Simulation summary

Within ωB97X-D3(BJ), gaseous GaMe(OMe)⁻ (singlet, anion of: methoxo(methyl)gallium) is found to have a central atom–ligand distance d(Ga–C) of 2.080 angstrom, a Ga–O interatomic distance of 1.918 angstrom and an angle C-Ga-O of 94 degrees.
Zn migration by the vacancy mechanism in Al in Fm-3m (path: the lowest for long-range travel, on Al's site, paired with a vacancy of Al) was studied in RPBE (remark: a rival form or path lies close; the same calculation in PBEsol missed its lab check), where its migration volume (positive if pressure raises the barrier) equals 3.0 Å3, its strain derivative of the migration barrier for biaxial strain in the (111) plane (tensile positive), minimum over orientations equals -20 meV/%, its strain derivative of the migration barrier for biaxial strain in the (111) plane (tensile positive), maximum over orientations equals -4 meV/%, its (∂Em/∂ε)_min over orientations, uniaxial stress along [100], tension positive equals -37 meV/% and its maximum strain derivative of the migration barrier over orientations, uniaxial stress along [100] (tensile strain positive) equals 12 meV/%.